{"compound": "Al segregant at the coincidence interface between Mo(110) and β-Si3N4(0001)", "system": "one solute per 1.05 nm² of interface, lattice-matched at 15:2 surface cells with a 19.5° twist, mismatch strain of 3.6% and 1.5% taken up by Si3N4", "method": "DFT (PBEsol)", "remark": "the same calculation in r2SCAN missed its lab check; an idealized interface, with no sites tried inside the Si3N4; the fracture surfaces are metastable; includes a transfer of charge that parted faces wouldn't have", "Rice-Wang ΔW_sep per solute, solute retained on the cleaved Si3N4 surface (< 0 embrittling) [eV]": -2.50}
{"compound": "rutile germanium dioxide", "space_group": "#136", "system": "substitutional sulfur impurity at the oxygen site (SO), uncharged defects, mean over crystal directions", "method": "r²SCAN + T-matrix and Boltzmann transport", "remark": "this method missed its lab check", "defect density threshold for 10% suppression of κ_ph at room temperature [cm^-3]": 3.3e+19, "defect density threshold for 50% suppression of κ_ph at room temperature [cm^-3]": 5.2e+20}
{"compound": "zincite (zinc oxide)", "system": "substitutional gold impurity at the zinc site (AuZn), charge +2, spin 1/2, about Cs symmetry, nucleus: Au with 5 O at 2.01 to 2.31 Å, part of the defect, 2.31 Å from the atom with the most spin", "method": "r²SCAN on HSE06 geometries", "remark": "transition-metal guests' couplings missed their lab check; the orbital term is left out, and may be large", "A_iso(¹⁹⁷Au) [MHz]": 12.6, "¹⁹⁷Au anisotropic hyperfine coupling b (A_∥ = a + 2b) [MHz]": 8.27}
{"compound": "titanium aluminum carbide 312", "space_group": "#194", "system": "r2SCAN lattice parameters and atomic positions", "method": "PBEsol + Boltzmann transport with a constant mean free path", "remark": "not checked against measurements", "transverse Lorentz-force magnetoresistance Δρ/ρ (mean over three axes, B × MFP = 100 T nm) [%]": 2.8, "transverse Lorentz-force magnetoresistance Δρ/ρ (mean over three axes, B × MFP = 1000 T nm) [%]": 58, "three-axis-averaged longitudinal orbital magnetoresistance at Bλ = 100 T·nm [%]": 1.3, "three-axis-averaged longitudinal orbital magnetoresistance at Bλ = 1000 T·nm [%]": 18}